DFT results

At the a mean-field microkinetic model on r2SCAN+rVV10//rev-vdW-DF2 (worse than guessing on published processes) level, thermal ALD of Mo on Mo(110) from Mo(PhEt)2, then O3 (doses: 10 Pa for 2 s then 100 Pa for 10 s, with 5 s purges, PhEt: ethylbenzene) (remark: this model missed its lab check; the model has no sink for the precursor's carbon, so any that stays limits growth; saturation is unsure, as dense layers rebuild the surface; self-limited growth, with solid MoO2 favoured) shows a net Mo growth per cycle (400 °C) of 1.0 atoms/nm².